First-principles data

Cu2Co5 (space group Immm) | PBEsol | longitudinal wave speed cL in a polycrystal: 6.036 km/s | S-wave velocity of the polycrystalline material: 3.175 km/s | θD from the mean sound velocity: 480.5 K
Ga2AlB3N6 (space group P31m) | PET-OMat-S (machine-learned potential) | longitudinal wave speed cL in a polycrystal: 9.374 km/s | S-wave velocity of the polycrystalline material: 5.241 km/s | θD from the mean sound velocity: 846.1 K
Cs2RbCr3Se6 (space group Cm) | PBEsol | longitudinal wave speed cL in a polycrystal: 3.938 km/s | S-wave velocity of the polycrystalline material: 2.242 km/s | θD from the mean sound velocity: 254.6 K
SnTi3C (space group Pm-3m) | MACE-MPA-0 (machine-learned potential) | longitudinal wave speed cL in a polycrystal: 6.134 km/s | S-wave velocity of the polycrystalline material: 3.391 km/s | θD from the mean sound velocity: 456.1 K